Calculated properties

Task: estimate the PBE+D3(BJ) result for AgNaN2O4 (space group Cm, no. 8).
Answer: calculated band gap Eg 1.67 eV

Task: estimate the MEAM (force field) result for L10 PdNi ([100], [001] shear strain component = +1.2%).
Answer: strain energy 0.543 meV atom⁻¹ and shear stress τ 1.105 GPa